Calculated properties

AsCuZr4 (space group P4/mcc), Au_Cu center, 1 in 4 by SevenNet-l3i5 (machine-learned potential) => ΔE_sub -0.84 eV
AgBC4N4 (space group P-43m), Al substituting for N, 1 in 16 by r²SCAN+D3(BJ) (remark: doubtful: it includes the strain energy of another functional's geometry) => ΔE_sub 3.98 eV
CdMg2Te3 (space group Cc), I_Te center (site 1 of 3), 1 in 18 by r2SCAN (remark: doubtful) => ΔE_sub 1.35 eV
S4Se3SiY8 (space group R-3m), I_Se center, 1 in 6 by PET-MAD-S 1.6 (machine-learned potential) => ΔE_sub 2.52 eV
In3GaAl3P7 (space group R3m), Mg substituting for In (site 1 of 3), 1 in 9 by optB88-vdW (remark: doubtful: it includes the strain energy of another functional's geometry) => ΔE_sub -0.23 eV
MnO8Sc2Te (space group Cmmm), Nb_Te center, 1 in 4 by r2SCAN => ΔE_sub -4.59 eV
Ca5Ag2Al (space group Fmmm), Ge substituting for Al, 1 in 4 by PBEsol => ΔE_sub -1.02 eV
ClO4Y3 (space group Cmcm), S_O center (site 1 of 3), 1 in 16 by MACE-MPA-0 (machine-learned potential) => ΔE_sub 3.08 eV
Pd5Ti3 (space group P4/mmm), Ni_Ti center (next to 9 Pd and 5 Ti), 1 in 12 by HSE06 => ΔE_sub 1.03 eV
AsP3 (space group Cm), Sb substituting for As, 1 in 12 by HSE06+D3(BJ) => ΔE_sub 0.31 eV
Ba2LiO6Ru (space group Fm-3m), Sr_Ba center, 1 in 8 by LDA (remark: doubtful: it includes the strain energy of another functional's geometry) => ΔE_sub 0.19 eV
Au2Bi3Cu4Sn3 (space group P3m1), Pt_Au center (next to 6 Bi and 2 Cu), 1 in 6 by r²SCAN+SOC (remark: doubtful: it includes the strain energy of another functional's geometry) => ΔE_sub -0.57 eV
C8MoNbZr6 (space group C2/m), P_C center (site 2 of 4), 1 in 24 by r2SCAN (remark: doubtful: the cells may differ in a second way, such as a distortion that only some of them made, so their differences needn't come from the stated change) => ΔE_sub 0.22 eV
O2Si (space group P1), Sb_Si center (site 1 of 4), 1 in 16 by HSE06 (remark: doubtful: it includes the strain energy of another functional's geometry) => ΔE_sub 6.68 eV
I2Sr (space group Pbca), Te_I center (3-fold site), 1 in 16 by GAM (remark: doubtful: it includes the strain energy of another functional's geometry) => ΔE_sub 2.08 eV
O2Ti-II (space group Pbcn), As_Ti center, 1 in 8 by PBEsol => ΔE_sub 6.38 eV
GaHf2N (space group R-3m), Zr_Hf center, 1 in 14 by HSE06 (remark: doubtful: it includes the strain energy of another functional's geometry) => ΔE_sub -0.22 eV
Al2PtRu (space group P4/mmm), Au_Pt center, 1 in 8 by optB88-vdW (remark: doubtful: it includes the strain energy of another functional's geometry) => ΔE_sub 1.64 eV
ordered Ga1.5Al0.5Se0.5Te2.5 (space group Cm), Sb_Se center, 1 in 5 by MACE-MPA-0 (machine-learned potential) => ΔE_sub 1.42 eV
rock-salt TaC (space group Fm-3m), Zn substituting for Ta, 1 in 27 by MACE-MPA-0 (machine-learned potential) => ΔE_sub 3.06 eV
B2 AlPd (space group Pm-3m), Sn_Pd center, 1 in 16 by MACE-MPA-0 (machine-learned potential) => ΔE_sub 3.16 eV
CuSbTe (space group Pnma), Zn_Cu center, 1 in 8 by HSE06 => ΔE_sub 0.19 eV
ordered GaP0.75As0.25 (space group Cmc21), Ge_As center, 1 in 4 by PBEsol => ΔE_sub 1.26 eV
Pd2RuTa (space group P4/mmm), Hf_Ta center, 1 in 8 by optB88-vdW (remark: doubtful: it includes the strain energy of another functional's geometry) => ΔE_sub -0.98 eV